DFT results

| compound | space group | case | method | computed smallest direct gap [eV] |
|---|---|---|---|---|
| rubidium zinc oxide (Rb₂ZnO₂) | No. 139 | - | EV93 | 2.401 |
| AlB₂N₃ | No. 119 | +1.5% biaxial strain in the (110) plane | HSE06 hybrid DFT | 5.032 |